BeCdHgS₃ in Cm by PBEsol (remark: without LO-TO splitting) → ω_max(Γ) 546 1/cm